AgMoZr2 in P4/mmm by HSE (remark: without LO-TO splitting) -> highest phonon wavenumber at q = 0 (without LO–TO splitting) 231 cm⁻¹
ScMg4Sr in F-43m, +2.4% uniaxial strain parallel to [110] by PET-OMat-S (machine-learned potential) (remark: without LO-TO splitting) -> highest phonon wavenumber at q = 0 (without LO–TO splitting) 305 cm⁻¹
RhMoZrHf in P4mm by GGA-PBEsol (remark: without LO-TO splitting) -> highest phonon wavenumber at q = 0 (without LO–TO splitting) 216 cm⁻¹
Sc2Zr2FeRuCo2 in I4mm, +2.4% biaxial strain in the (001) plane by PET-OMat-S (machine-learned potential) (remark: without LO-TO splitting) -> highest phonon wavenumber at q = 0 (without LO–TO splitting) 300 cm⁻¹
Cu2RhW in P4/mmm by SG4 (remark: without LO-TO splitting) -> highest phonon wavenumber at q = 0 (without LO–TO splitting) 232 cm⁻¹
In2ZnSe4 in P-42m, biaxial ε_∥ = +1%, (001) plane by HSE (remark: without LO-TO splitting) -> highest phonon wavenumber at q = 0 (without LO–TO splitting) 211 cm⁻¹
InBNP in P3m1 by GGA-PBEsol (remark: without LO-TO splitting) -> highest phonon wavenumber at q = 0 (without LO–TO splitting) 924 cm⁻¹
ordered Cs0.2K0.4Rb0.4F in C2/m, -1% uniaxial strain parallel to [001] by r²SCAN (remark: without LO-TO splitting) -> highest phonon wavenumber at q = 0 (without LO–TO splitting) 248 cm⁻¹
layered perovskite MgRb2F4 by GGA-PBEsol (remark: without LO-TO splitting) -> highest phonon wavenumber at q = 0 (without LO–TO splitting) 412 cm⁻¹
PbSr3Se4 in P4/mmm, biaxial ε_∥ = -1%, (001) plane by GGA-PBEsol (remark: without LO-TO splitting) -> highest phonon wavenumber at q = 0 (without LO–TO splitting) 155 cm⁻¹
WOF3 in Cmcm, biaxial ε_∥ = +0.8%, (100) plane by rVV10 (remark: without LO-TO splitting) -> highest phonon wavenumber at q = 0 (without LO–TO splitting) 784 cm⁻¹
AgCo2La in P4/mmm by MACE-MPA-0 (machine-learned potential) (remark: without LO-TO splitting) -> highest phonon wavenumber at q = 0 (without LO–TO splitting) 177 cm⁻¹